Computed values

At the r2SCAN level, monoclinic Ni3RuSi4 (No. 6) shows a cell volume per atom of 12 Å3/atom.
According to PBEsol, quasi-harmonic to first order, zircon-type ZrSiO4 has an α_c (300 K, PBEsol) of 4.5 ppm/K. As measured, it has a linear thermal expansion coefficient of 6.2 10⁻⁶/K (single crystal, along c, average coefficient).
At the r2SCAN level, cubic thallium cadmium fluoride (No. 221) shows a shear modulus of 23 GPa and an elastic modulus of 62 GPa. In experiments on it, the shear modulus is 22.53 GPa (perovskite (cubic), 298 K, Hill average from single-crystal constants, ultrasonic pulse).
According to HSE06, CsPrTa2O7 (P4/mmm) (remark: 4f levels left out) has a computed band gap E_g of 3.7 eV.